Simulation summary

two-atom system of uncharged N and Ga in free space, lowest-energy state found, separate α and β spatial orbitals | scalar-relativistic r2SCAN | net number of unpaired spins (0.4 Å apart): 0.00 | net number of unpaired spins (0.45 Å apart): 0.00 | net number of unpaired spins (0.5 Å apart): 0.00 | net number of unpaired spins (0.6 Å apart): 0.00 | net number of unpaired spins (0.7 Å apart): 0.00 | net number of unpaired spins (0.8 Å apart): 0.00
two-atom system of uncharged Al and Ta in free space, lowest-energy state found, separate α and β spatial orbitals | scalar-relativistic ωB97M-V (remark: unlike r2SCAN's) | net number of unpaired spins (1.6 Å apart): 0.00 | net number of unpaired spins (1.8 Å apart): 0.00 | net number of unpaired spins (2 Å apart): 0.00 | net number of unpaired spins (2.2 Å apart): 4 | net number of unpaired spins (2.4 Å apart): 4
two-atom system of uncharged He and Ni in free space, lowest-energy state found, separate α and β spatial orbitals | scalar-relativistic r2SCAN | net number of unpaired spins (1.2 Å apart): 0.00 | net number of unpaired spins (1.5 Å apart): 2 | net number of unpaired spins (1.6 Å apart): 2 | net number of unpaired spins (1.8 Å apart): 2 | net number of unpaired spins (2 Å apart): 2 | net number of unpaired spins (2.2 Å apart): 2
two-atom system of uncharged Re and Bi in free space, lowest-energy state found, separate α and β spatial orbitals | scalar-relativistic Hartree-Fock (remark: unlike r2SCAN's) | net number of unpaired spins (2.2 Å apart): 4 | net number of unpaired spins (2.4 Å apart): 4
two-atom system of uncharged Mg and Sc in free space, lowest-energy state found, separate α and β spatial orbitals | scalar-relativistic CCSD(T) (remark: less sure, as one determinant describes the pair poorly; unlike r2SCAN's) | net number of unpaired spins (2.8 Å apart): 1
two-atom system of uncharged Sc and Tl in free space, lowest-energy state found, separate α and β spatial orbitals | scalar-relativistic r2SCAN | net number of unpaired spins (0.7 Å apart): 4 | net number of unpaired spins (0.8 Å apart): 4 | net number of unpaired spins (0.9 Å apart): 4 | net number of unpaired spins (1 Å apart): 2 | net number of unpaired spins (1.1 Å apart): 2 | net number of unpaired spins (1.2 Å apart): 4
two-atom system of uncharged Y and Nb in free space, lowest-energy state found, separate α and β spatial orbitals | scalar-relativistic r2SCAN (remark: spin-contaminated, so the true ground state's may differ) | net number of unpaired spins (0.3 Å apart): 0.00 | net number of unpaired spins (1.3 Å apart): 0.00 | net number of unpaired spins (1.4 Å apart): 0.00 | net number of unpaired spins (1.5 Å apart): 0.00 | net number of unpaired spins (1.6 Å apart): 0.00 | net number of unpaired spins (1.8 Å apart): 0.00
an isolated pair of neutral Kr and Sr atoms, lowest electronic state found, spin-unrestricted | scalar-relativistic CCSD(T) (remark: less sure, as one determinant describes the pair poorly; unlike r2SCAN's) | net number of unpaired spins (1.2 Å apart): 2
two-atom system of uncharged Ga and Sb in free space, lowest-energy state found, separate α and β spatial orbitals | scalar-relativistic Hartree-Fock (remark: unlike r2SCAN's) | net number of unpaired spins (0.4 Å apart): 2 | net number of unpaired spins (0.6 Å apart): 2 | net number of unpaired spins (2 Å apart): 2
two-atom system of uncharged H and Cu in free space, lowest-energy state found, separate α and β spatial orbitals | scalar-relativistic r2SCAN | net number of unpaired spins (0.05 Å apart): 0.00 | net number of unpaired spins (0.07 Å apart): 0.00 | net number of unpaired spins (0.1 Å apart): 0.00 | net number of unpaired spins (0.125 Å apart): 0.00 | net number of unpaired spins (0.15 Å apart): 0.00 | net number of unpaired spins (0.2 Å apart): 0.00
two-atom system of uncharged Na and Fe in free space, lowest-energy state found, separate α and β spatial orbitals | scalar-relativistic r2SCAN | net number of unpaired spins (0.15 Å apart): 1 | net number of unpaired spins (0.2 Å apart): 1 | net number of unpaired spins (0.25 Å apart): 1 | net number of unpaired spins (0.3 Å apart): 1 | net number of unpaired spins (0.35 Å apart): 1 | net number of unpaired spins (0.4 Å apart): 1
an isolated pair of neutral He and Cs atoms, lowest electronic state found, spin-unrestricted | scalar-relativistic r2SCAN | net number of unpaired spins (0.15 Å apart): 1 | net number of unpaired spins (0.2 Å apart): 1 | net number of unpaired spins (0.25 Å apart): 1 | net number of unpaired spins (0.3 Å apart): 1 | net number of unpaired spins (0.35 Å apart): 1 | net number of unpaired spins (0.4 Å apart): 1
two-atom system of uncharged Cr and Mo in free space, lowest-energy state found, separate α and β spatial orbitals | scalar-relativistic ωB97M-V (remark: unlike r2SCAN's) | net number of unpaired spins (0.5 Å apart): 2
an isolated pair of neutral Mn and Sb atoms, lowest electronic state found, spin-unrestricted | scalar-relativistic r2SCAN | net number of unpaired spins (1 Å apart): 2 | net number of unpaired spins (1.1 Å apart): 2 | net number of unpaired spins (1.2 Å apart): 4 | net number of unpaired spins (1.3 Å apart): 6 | net number of unpaired spins (1.4 Å apart): 6 | net number of unpaired spins (1.5 Å apart): 6
two-atom system of uncharged Cl and Ba in free space, lowest-energy state found, separate α and β spatial orbitals | scalar-relativistic r2SCAN | net number of unpaired spins (1.4 Å apart): 1 | net number of unpaired spins (1.5 Å apart): 1 | net number of unpaired spins (1.6 Å apart): 1 | net number of unpaired spins (1.8 Å apart): 1 | net number of unpaired spins (2 Å apart): 1 | net number of unpaired spins (2.2 Å apart): 1
an isolated pair of neutral Pd and In atoms, lowest electronic state found, spin-unrestricted | scalar-relativistic r2SCAN | net number of unpaired spins (0.8 Å apart): 1 | net number of unpaired spins (0.9 Å apart): 3 | net number of unpaired spins (1 Å apart): 3 | net number of unpaired spins (1.1 Å apart): 3 | net number of unpaired spins (1.2 Å apart): 3 | net number of unpaired spins (1.3 Å apart): 1
an isolated pair of neutral Y and Te atoms, lowest electronic state found, spin-unrestricted | scalar-relativistic ωB97M-V (remark: unlike r2SCAN's) | net number of unpaired spins (1.6 Å apart): 1
two-atom system of uncharged Ar and Cr in free space, lowest-energy state found, separate α and β spatial orbitals | scalar-relativistic r2SCAN | net number of unpaired spins (1.8 Å apart): 6 | net number of unpaired spins (2 Å apart): 6 | net number of unpaired spins (2.2 Å apart): 6 | net number of unpaired spins (2.4 Å apart): 6 | net number of unpaired spins (2.6 Å apart): 6 | net number of unpaired spins (2.8 Å apart): 6
two-atom system of uncharged Cu and Hf in free space, lowest-energy state found, separate α and β spatial orbitals | scalar-relativistic Hartree-Fock (remark: unlike r2SCAN's) | net number of unpaired spins (2 Å apart): 3 | net number of unpaired spins (2.2 Å apart): 3
an isolated pair of neutral C and I atoms, lowest electronic state found, spin-unrestricted | scalar-relativistic LDA (remark: unlike r2SCAN's) | net number of unpaired spins (0.8 Å apart): 1 | net number of unpaired spins (1 Å apart): 1
two-atom system of uncharged S and La in free space, lowest-energy state found, separate α and β spatial orbitals | scalar-relativistic r2SCAN | net number of unpaired spins (0.7 Å apart): 1 | net number of unpaired spins (0.8 Å apart): 1 | net number of unpaired spins (0.9 Å apart): 1 | net number of unpaired spins (1 Å apart): 1 | net number of unpaired spins (1.1 Å apart): 3 | net number of unpaired spins (1.2 Å apart): 3
two-atom system of uncharged Se and Kr in free space, lowest-energy state found, separate α and β spatial orbitals | scalar-relativistic r2SCAN | net number of unpaired spins (0.7 Å apart): 0.00 | net number of unpaired spins (0.8 Å apart): 0.00 | net number of unpaired spins (0.9 Å apart): 0.00 | net number of unpaired spins (1 Å apart): 0.00 | net number of unpaired spins (1.1 Å apart): 0.00 | net number of unpaired spins (1.2 Å apart): 0.00
an isolated pair of neutral Sb and Tl atoms, lowest electronic state found, spin-unrestricted | scalar-relativistic r2SCAN (remark: spin-contaminated, so the true ground state's may differ) | net number of unpaired spins (0.5 Å apart): 0.00
an isolated pair of neutral Cl and Tc atoms, lowest electronic state found, spin-unrestricted | scalar-relativistic ωB97M-V (remark: unlike r2SCAN's) | net number of unpaired spins (1.3 Å apart): 0.00 | net number of unpaired spins (1.4 Å apart): 2 | net number of unpaired spins (1.5 Å apart): 2
two-atom system of uncharged Al and K in free space, lowest-energy state found, separate α and β spatial orbitals | scalar-relativistic Hartree-Fock (remark: unlike r2SCAN's) | net number of unpaired spins (0.125 Å apart): 2 | net number of unpaired spins (0.2 Å apart): 2 | net number of unpaired spins (0.5 Å apart): 2 | net number of unpaired spins (0.6 Å apart): 2 | net number of unpaired spins (0.7 Å apart): 2 | net number of unpaired spins (0.8 Å apart): 2
two-atom system of uncharged Xe and Cs in free space, lowest-energy state found, separate α and β spatial orbitals | scalar-relativistic ωB97M-V (remark: unlike r2SCAN's) | net number of unpaired spins (0.8 Å apart): 3 | net number of unpaired spins (1.1 Å apart): 1 | net number of unpaired spins (1.3 Å apart): 1 | net number of unpaired spins (1.6 Å apart): 1
two-atom system of uncharged Sc and Ta in free space, lowest-energy state found, separate α and β spatial orbitals | scalar-relativistic PBE0 (remark: unlike r2SCAN's) | net number of unpaired spins (1.3 Å apart): 2 | net number of unpaired spins (1.4 Å apart): 2 | net number of unpaired spins (1.5 Å apart): 2 | net number of unpaired spins (1.6 Å apart): 2
two-atom system of uncharged Xe and Pt in free space, lowest-energy state found, separate α and β spatial orbitals | scalar-relativistic LDA (remark: unlike r2SCAN's) | net number of unpaired spins (0.7 Å apart): 2
two-atom system of uncharged As and Tc in free space, lowest-energy state found, separate α and β spatial orbitals | scalar-relativistic r2SCAN (remark: spin-contaminated, so the true ground state's may differ) | net number of unpaired spins (0.3 Å apart): 0.00 | net number of unpaired spins (1.2 Å apart): 0.00 | net number of unpaired spins (2.2 Å apart): 4
two-atom system of uncharged Sr and Te in free space, lowest-energy state found, separate α and β spatial orbitals | scalar-relativistic r2SCAN | net number of unpaired spins (0.3 Å apart): 2 | net number of unpaired spins (0.35 Å apart): 2 | net number of unpaired spins (0.4 Å apart): 2 | net number of unpaired spins (0.5 Å apart): 6 | net number of unpaired spins (0.6 Å apart): 2 | net number of unpaired spins (0.7 Å apart): 2
an isolated pair of neutral Be and Y atoms, lowest electronic state found, spin-unrestricted | scalar-relativistic ωB97M-V (remark: unlike r2SCAN's) | net number of unpaired spins (0.2 Å apart): 1 | net number of unpaired spins (0.25 Å apart): 1 | net number of unpaired spins (1.8 Å apart): 3
two-atom system of uncharged Sr and La in free space, lowest-energy state found, separate α and β spatial orbitals | scalar-relativistic CCSD(T) (remark: less sure, as one determinant describes the pair poorly; unlike r2SCAN's) | net number of unpaired spins (2.4 Å apart): 1 | net number of unpaired spins (2.6 Å apart): 1